Computed values

[SevenNet-0 (machine-learned potential)] kesterite CZTSe, (001) plane strained biaxially by -0.75%: E(ε) − E(0) = 0.394 meV/atom, mean biaxial stress (tension positive) = -0.351 GPa